DFT results

The point defect Hg_{Al} in α-aluminium oxide [R-3c] (charge +1, spin 1, about C3 symmetry, nucleus: Al with 6 O at 1.83 to 2.03 Å, 2.82 Å from the atom with the most spin) was studied in PBEsol on HSE06 geometries, where its ²⁷Al nuclear quadrupole coupling constant (NQCC) equals 5.22 MHz and its N↑ − N↓ in the atom's Voronoi cell equals -0.004 electrons.